Calculated properties

Within r2SCAN, Be₂Co₂CuNi₂ (I4/mmm) (remark: the magnetic order is undecided) is found to have a maximum local magnetic moment of 1.57 Bohr magnetons, a saturation magnetization of 0.56 T, a magnitude of the spin polarisation P at the Fermi energy of 39 % and an energy of the lowest non-ferromagnetic order relative to the ferromagnetic state of 0.0 meV per magnetic atom. CaIrSi3 (I4mm) (element: Ca) was studied in r²SCAN+rVV10, where its electric field gradient Vzz at the Ca site equals 1.21 10²¹ V/m², its EFG asymmetry parameter η at Ca equals 0.00, its ⁴³Ca quadrupolar coupling constant equals 1.19 MHz and its highest ⁴³Ca NQR frequency equals 0.26 MHz. Within PBEsol, AgAu4 (I4/m) is found to have a logarithmically averaged phonon energy ħω_log of 9.7 meV and a product λ⟨ω²⟩ of EPC constant and mean square phonon frequency of 21 meV². cubic Laves phase LaAl2 (Fd-3m) was studied in PBEsol, where its resistivity ρ at 300 K equals 48.9 μΩ cm. Within r2SCAN, CLi₃Lu₃Si₂ (P6̄2m) is found to have a magnetic moment per atom of 0.00 μB per atom. BiO₃Sb (P4₁) was studied in PBEsol, where its density ρ equals 8.15 g/cm^3. Within r2SCAN, potassium cyanide (KCN) (Imm2) (remark: without LO-TO splitting) is found to have a highest Γ-point phonon frequency of 2143 cm-1. Within DD-RSH-CAM with spin-orbit coupling, BiKSTe (R3m) is found to have a calculated Eg^dir − Eg (DD-RSH-CAM) of 0.00 eV. PSeY₂ (P4/mmm) was studied in phonons alone in r²SCAN, at 300 K, where its electron λ_mfp (300 K, r2SCAN) equals 10.1 nm. Within r²SCAN+rVV10, Rb2PtS2 (Immm) is found to have a magnetic moment per atom of 0.00 μB per atom. Within HSE06, Rb₂Se₃ (Cmc2₁) is found to have a calculated lowest direct bandgap of 1.67 eV. Y7Ir2Se2 (Imm2) was studied in r²SCAN+rVV10, where its calculated band gap equals 0.00 eV.